Relaxed structures from a DFT study of a Ga vacancy near the interface of Al2O3 on Ga-terminated GaAs(001)

They can include metastable forms and reference structures, such as a clean host or a free molecule. Learned potentials proposed many of the starting structures, and made any amorphous part.

A periodic cell (Al112As96Ga111H4O190, charge -1), relaxed in HSE06:
513
Lattice="11.3358 11.3358 0 -11.3358 11.3358 0 -0.0466 0.1965 31.2178" pbc="T T T"
Ga 8.664 8.692 0.143
O 1.73 4.096 0.231
Ga -2.671 8.699 0.165
Ga -8.77 8.828 0.222
Ga 2.58 8.819 0.22
O 1.73 15.431 0.237
Ga -11.206 11.257 0.304
Ga 0.138 11.252 0.311
Ga -3.176 14.097 0.255
Ga 8.164 14.082 0.256
Ga -5.543 16.852 0.304
Ga 5.797 16.85 0.328
Ga -6.077 11.82 0.486
Ga 5.264 11.81 0.473
Ga 2.858 2.917 0.966
Ga 2.862 14.247 0.961
As -1.525 4.3 1.381
As -1.525 15.64 1.376
As 1.256 7.161 1.466
As -4.273 7.277 1.492
As 7.062 7.274 1.475
As 1.249 18.497 1.46
As -7.245 10.069 1.695
As -1.442 10.062 1.74
As 4.098 10.064 1.695
As 9.888 10.057 1.723
As 4.366 4.456 1.942
As -10 12.679 1.903
As 1.338 12.68 1.908
As -4.378 12.815 1.87
As 6.958 12.802 1.868
As 4.361 15.788 1.951
Ga -2.876 5.748 2.916
Ga -2.878 17.088 2.909
Ga -0.118 2.975 2.98
Ga 2.691 5.857 3.026
Ga -5.735 8.626 2.996
Ga 5.61 8.617 2.992
Ga -0.121 14.316 2.98
Ga 2.681 17.197 3.024
Ga -0.044 19.876 3.041
Ga -0.037 8.541 3.051
Ga -2.891 11.396 3.186
Ga 8.448 11.384 3.181
Ga -8.552 11.363 3.289
Ga 2.787 11.359 3.29
Ga -5.641 14.319 3.322
Ga 5.698 14.311 3.32
As 1.327 4.361 4.436
As -1.487 7.134 4.437
As 4.161 7.241 4.45
As -7.191 7.252 4.447
As 1.317 15.706 4.438
As -1.49 18.472 4.432
As -1.491 1.568 4.49
As -4.345 9.981 4.521
As 7 9.968 4.521
As -1.5 12.919 4.497
As -4.205 4.442 4.56
As 1.324 9.936 4.577
As -7.135 12.862 4.602
As 4.203 12.858 4.604
As -4.205 15.785 4.558
As 1.32 21.268 4.564
Ga -0.073 0.106 5.896
Ga 2.736 2.964 5.929
Ga -5.761 5.825 5.866
Ga -0.067 5.759 5.896
Ga 5.59 5.82 5.888
Ga 8.446 8.547 5.902
Ga -2.898 8.554 5.891
Ga -0.082 11.455 5.895
Ga 2.731 14.305 5.917
Ga -0.077 17.104 5.904
Ga -2.858 2.957 5.962
Ga -8.563 8.601 5.98
Ga 2.789 8.59 5.971
Ga -5.715 11.437 5.981
Ga 5.631 11.427 5.972
Ga -2.869 14.309 5.975
As 1.345 1.505 7.333
As 4.191 4.382 7.311
As -4.348 7.194 7.324
As 1.35 7.167 7.34
As -1.495 10.02 7.294
As 9.859 10.006 7.302
As 1.33 12.866 7.329
As 4.178 15.73 7.295
As -1.449 4.357 7.364
As 7.01 7.188 7.351
As -7.159 10.04 7.379
As 4.194 10.025 7.37
As -4.308 12.889 7.365
As 7.049 12.87 7.353
As -1.469 15.717 7.38
As 1.334 18.516 7.354
Ga -2.93 5.763 8.725
Ga -0.07 8.62 8.733
Ga -2.884 11.441 8.736
Ga 8.478 11.426 8.739
Ga 5.602 14.316 8.721
Ga -0.058 2.908 8.765
Ga 2.784 5.775 8.754
Ga -5.74 8.617 8.769
Ga 5.62 8.619 8.782
Ga -8.567 11.464 8.806
Ga 2.764 11.458 8.751
Ga -5.745 14.312 8.78
Ga -0.074 14.275 8.771
Ga -2.92 17.11 8.798
Ga 2.77 17.117 8.752
Ga -0.071 19.959 8.784
As 1.38 4.323 10.129
As -1.529 7.202 10.11
As -4.312 10.048 10.141
As 4.192 12.899 10.124
As 1.336 15.714 10.147
As 4.187 7.205 10.176
As -9.972 10.024 10.222
As 1.345 10.038 10.171
As 7.071 10.031 10.159
As 9.866 12.827 10.19
As -7.151 12.903 10.216
As -1.496 12.854 10.176
As -4.339 15.711 10.238
As 7.02 15.695 10.182
As 4.178 18.533 10.177
As -1.518 18.554 10.203
Ga -0.105 5.731 11.44
Ga 5.677 11.511 11.497
Ga 2.756 14.303 11.528
Ga -5.722 5.809 11.598
Ga -2.936 8.607 11.554
Ga 2.77 8.621 11.596
Ga -5.686 11.471 11.587
Ga -0.069 11.456 11.598
Ga -2.921 14.238 11.632
Ga 8.422 14.234 11.596
Ga -0.078 17.124 11.584
Ga -0.039 0.119 11.653
Ga 2.766 2.994 11.653
Ga 5.582 5.837 11.659
Ga 8.409 8.62 11.673
Ga 2.783 19.923 11.655
As -1.423 4.309 12.92
As 1.262 7.118 12.863
As 4.288 10.108 12.881
As 4.143 15.718 12.937
As -4.335 7.251 13.031
As -7.049 10.017 12.983
As -1.518 10.009 12.965
As 1.349 12.929 12.968
As -1.501 15.705 12.98
As 1.331 18.486 13.048
As 1.381 1.552 13.068
As 4.141 4.458 13.073
As 6.952 7.262 13.132
As 9.885 10.012 13.059
As -4.335 12.853 13.091
As 7.001 12.857 13.056
Ga -2.853 5.734 14.248
Ga 2.883 11.534 14.248
Ga -0.135 8.507 14.288
Ga -8.433 11.445 14.371
Ga 5.478 14.309 14.382
Ga -0.052 14.355 14.416
Ga -2.99 17.009 14.433
Ga -0.014 3.03 14.492
Ga 2.634 5.871 14.461
Ga 5.586 8.837 14.55
Ga -2.891 11.358 14.469
Ga 8.449 11.404 14.464
Ga -5.734 14.397 14.477
Ga 2.795 17.079 14.457
Ga -0.035 19.933 14.509
Ga -5.728 8.66 14.577
As 1.646 9.779 15.403
As -4.381 4.459 15.607
As 3.44 7.993 15.629
As -1.463 1.542 15.838
As -1.463 7.022 15.786
As -9.739 9.963 15.768
As -1.337 12.766 15.756
As -7.119 12.875 15.846
As -1.482 18.39 15.845
As 4.094 12.935 15.903
As -4.514 15.887 15.915
As 4.05 18.604 15.867
As 1.421 4.328 16.034
As 7.16 10.037 16.044
As 1.385 15.663 15.95
As -4.176 9.972 16.075
Ga -3.066 14.227 16.827
Ga 0.387 11.394 16.919
Ga 8.132 14.2 16.937
Ga -11.07 11.553 16.968
Ga -5.652 5.965 17.071
Ga -5.464 11.733 17.248
Ga 5.744 11.668 17.193
Ga 0.204 17.34 17.338
Ga 0.113 5.955 17.384
Ga -2.948 8.105 17.366
Ga -3.072 19.392 17.388
Ga -8.66 13.907 17.495
Ga 2.424 14.001 17.524
Ga 2.725 19.942 17.691
Ga 2.963 7.212 17.855
O -4.563 7.308 17.918
O 1.032 7.565 17.912
O -4.224 13.053 17.864
O 6.876 13.096 17.925
O 0.994 19.02 17.928
H 3.06 5.678 18.03
O 6.681 7.584 17.986
O 1.378 12.498 18.139
O -9.944 12.566 18.15
H 5.07 16.372 18.17
O -0.193 10.444 18.37
O -2.48 14.937 18.417
O -0.096 21.757 18.441
O -2.763 3.67 18.515
O 4.674 11.039 18.588
O -6.955 8.398 18.692
O -6.488 11.293 18.743
O -7.725 14.839 18.701
O -1.686 8.072 18.796
Al -0.138 20.045 18.832
O 4.198 8.143 18.877
Al 0.194 8.796 18.892
O 0.019 16.412 18.936
O -1.785 19.322 18.895
O -0.19 5.083 19.008
O 2.916 15.064 18.974
O -8.938 9.997 19.184
Al 5.901 7.613 19.54
Al -5.344 7.728 19.549
O 1.933 9.835 19.491
Al -10.135 11.302 19.513
Al -3.688 13.739 19.451
Al 7.435 13.731 19.545
Al 1.012 11.356 19.587
Al -1.451 3.859 19.737
Al -1.227 15.197 19.672
Al -7.253 9.778 19.81
Al 3.611 9.493 19.868
Al 5.183 11.786 20.035
O -4.838 15.063 20.034
Al 4.351 15.002 20.122
O 6.25 15.084 20.139
Al -6.806 15.283 20.102
Al 1.468 16.063 20.127
Al -6.068 12.165 20.186
Al 1.127 4.816 20.332
O 4.938 5.889 20.321
O -3.795 6.985 20.316
O 6.877 11.93 20.303
O -4.349 12.092 20.338
O 9.045 13.589 20.334
O 2.019 17.882 20.303
O 0.284 3.169 20.392
O -6.118 6.285 20.435
O 1.763 6.594 20.387
O -2.158 13.669 20.359
O 0.405 14.495 20.357
O -3.94 18.172 20.387
Al -2.26 7.766 20.492
O -5.243 9.354 20.47
O 6.087 9.187 20.579
O 4.375 13.275 20.646
Al -2.409 18.978 20.566
O 0.116 19.942 20.607
O -0.112 8.569 20.671
Al -4.286 5.335 20.786
O -0.468 11.299 20.768
O 10.915 11.285 20.798
Al -4.036 16.474 20.798
O -2.408 4.87 20.918
O -6.861 13.576 20.921
O -2.206 16.243 20.853
Al 3.426 6.553 21.024
O -9.441 12.223 20.974
O 1.825 12.224 21.03
Al 3.617 18.109 21.008
O 2.911 4.552 21.143
O 8.793 9.323 21.118
O -2.584 9.398 21.099
O 4.163 10.786 21.139
O -7.537 8.529 21.211
Al 7.35 10.405 21.248
Al -3.973 10.515 21.227
O -7.02 11.032 21.225
O 3.215 15.877 21.229
O 3.707 8.309 21.291
Al 9.704 12.419 21.363
Al -1.59 12.484 21.396
Al 0.688 18.402 21.408
Al 0.475 7.087 21.537
Al -0.959 9.848 21.641
Al -0.869 21.104 21.579
Al 0.87 2.147 21.664
Al 0.929 13.57 21.717
O 0.411 16.621 21.667
O 0.19 5.294 21.777
Al 3.394 12.31 21.781
Al -7.941 12.521 21.874
O -1.373 18.46 22.029
O -1.464 7.144 22.106
Al 5.017 9.179 22.22
O 8.536 11.537 22.242
Al -6.316 9.323 22.276
O -2.722 11.565 22.277
Al -1.496 5.272 22.447
Al -1.268 16.597 22.38
O -4.542 16.477 22.51
O -0.605 1.824 22.626
O -4.554 5.255 22.555
O -0.541 13.184 22.65
O 2.144 2.69 22.811
O 3.494 6.394 22.897
O 6.454 10.268 22.877
O -4.843 10.351 22.87
O 2.159 14.117 22.859
O 3.562 17.866 22.876
Al 2.962 4.428 22.97
O 6.023 7.799 23.044
Al 3.008 15.819 23.005
O 1.096 19.016 23.03
O 1.022 7.667 23.106
O -5.301 7.908 23.054
Al 5.399 6.1 23.273
Al -5.931 6.21 23.305
O -4.625 13.407 23.285
O 6.646 13.431 23.261
O -2.277 15.183 23.325
O -0.57 20.998 23.328
O -2.365 3.837 23.368
O -0.582 9.724 23.362
O 3.995 12.09 23.418
O -7.357 12.162 23.51
Al -4.064 15.093 23.511
Al 7.175 15.128 23.5
O 3.717 9.333 23.637
O -6.709 15.626 23.55
O 4.66 15.703 23.588
O -7.599 9.399 23.657
Al 2.673 7.829 23.756
Al 7.646 11.649 23.771
Al -3.662 11.691 23.784
Al -0.646 18.957 23.811
Al 2.692 19.23 23.787
Al -0.726 7.606 23.89
Al -1.522 2.441 24.008
Al -1.467 13.792 24.032
O -0.668 17.16 24.02
O -0.791 5.819 24.082
Al 7.115 8.833 24.082
Al -4.201 8.883 24.106
O -9.864 12.012 24.28
O 1.507 12.031 24.287
Al -5.99 12.943 24.278
Al 5.309 12.913 24.254
O 2.038 4.4 24.529
Al 0.383 10.69 24.513
Al 3.078 10.84 24.472
Al -8.263 10.882 24.499
Al 0.372 21.989 24.485
Al 1.522 2.554 24.608
O -3.092 10.2 24.613
O 8.227 10.158 24.583
Al 1.564 13.927 24.623
O 2.075 15.798 24.565
O -2.565 7.825 24.715
O -2.557 19.123 24.678
O 8.743 12.705 24.848
O -2.559 12.739 24.869
O -0.196 3.067 24.96
O 5.267 6.23 25.032
O -0.152 14.433 24.978
O -6.062 6.287 25.061
O -9.58 9.708 25.057
O 1.751 9.722 25.077
O -4.535 15.516 25.143
O -4.912 11.835 25.239
O 6.407 11.818 25.212
O 6.778 15.524 25.167
Al -0.506 4.776 25.42
Al -6.357 15.754 25.358
Al 4.977 15.782 25.371
Al -0.454 16.149 25.401
O 2.327 7.16 25.459
Al -1.851 9.391 25.538
O -6.664 13.964 25.514
O 4.618 13.963 25.46
O 2.347 18.523 25.473
Al -1.859 20.69 25.496
O -0.322 8.176 25.609
O 6.094 8.92 25.614
O -5.225 8.955 25.64
O -0.305 19.499 25.565
O -0.751 22.1 25.822
O -0.737 10.79 25.858
O 3.994 11.378 25.93
Al 2.234 5.43 25.983
O -7.351 11.381 25.976
Al 2.262 16.802 26.022
Al 1.346 8.447 26.224
Al 1.34 19.791 26.231
Al -5.5 7.325 26.329
Al 5.823 7.288 26.295
O -1.946 16.451 26.322
O 2.018 2.286 26.373
O -1.969 5.103 26.374
Al -5.686 10.52 26.39
Al 5.647 10.494 26.363
Al -3.545 12.482 26.435
Al 7.779 12.478 26.42
O 2.025 13.634 26.389
Al -2.394 7.098 26.523
Al -2.391 18.413 26.485
O 3.748 4.841 26.62
Al 3.695 13.044 26.589
Al -7.64 13.057 26.606
Al -3.762 4.554 26.709
O 0.621 5.208 26.719
Al -3.749 15.89 26.694
O 3.772 16.196 26.65
O 0.636 16.577 26.736
O -4.016 6.491 26.804
O -4.016 17.812 26.774
O -2.468 8.905 27.125
O -3.418 14.113 27.05
O 7.912 14.106 27.05
O -2.469 20.221 27.09
Al 10.523 11.07 27.549
O -6.725 7.228 27.588
O 4.601 7.211 27.558
Al -0.801 11.087 27.584
O -4.657 11.492 27.631
O 6.67 11.476 27.608
Al 0.851 2.284 27.768
O 2.085 8.989 27.763
O 4.828 9.819 27.842
O -2.266 12.02 27.824
O 9.06 12.005 27.805
Al 0.86 13.629 27.779
O 6.059 15.849 27.826
O -5.287 15.85 27.795
O 2.087 20.337 27.762
O -6.497 9.83 27.869
O -0.67 3.145 27.992
O -1.412 6.902 28.01
O -10.653 11.877 28.014
O 0.699 11.887 28.038
O -0.662 14.494 27.995
O -1.409 18.234 27.983
Al -0.962 5.157 28.109
Al -0.94 16.5 28.09
Al 4.506 5.516 28.234
O -6.99 13.018 28.221
O 4.353 13.004 28.199
Al 4.523 16.867 28.263
Al -2.329 2.645 28.435
Al -7.588 8.533 28.398
Al 3.747 8.516 28.384
Al -2.325 13.993 28.434
O -0.328 9.695 28.528
O -0.334 21.019 28.498
Al 4.84 11.305 28.749
O -2.706 15.847 28.749
Al -1.685 19.866 28.747
O -2.699 4.492 28.79
Al -1.677 8.541 28.775
Al -6.503 11.319 28.77
Al -9.918 10.347 28.903
Al 1.431 10.341 28.911
O 1.847 2.823 29.115
O 3.044 5.348 29.102
O 1.864 14.166 29.12
O 3.051 16.699 29.118
Al 7.692 11.446 29.208
Al -3.644 11.459 29.228
Al -4.376 4.858 29.304
O -8.318 11.289 29.278
O 3.032 11.283 29.273
Al -4.386 16.198 29.276
Al -8.208 13.048 29.527
Al 3.142 13.044 29.515
O 0.1 5.343 29.571
O 0.105 16.682 29.567
O -5.636 6.042 29.735
O 5.686 6.038 29.711
O -2.915 9.848 29.729
O 8.417 9.833 29.703
Al 1.71 4.567 29.773
Al 1.718 15.909 29.781
O -3.046 13.191 29.887
O 8.287 13.173 29.882
O -7.822 8.469 30.073
O 3.522 8.463 30.063
O 6.007 11.447 30.072
O -5.33 11.46 30.089
H -0.565 0.97 30.391
H -0.564 12.296 30.399
O -1.552 7.725 30.476
O -1.557 19.052 30.453
O 1.189 10.149 30.698
O 1.171 21.483 30.688
O -4.432 15.576 30.913
O 6.9 15.565 30.938
O -7.409 13.309 31.049
O 3.935 13.306 31.041
Ga -0.473 6.254 31.13
Ga -0.476 17.593 31.121
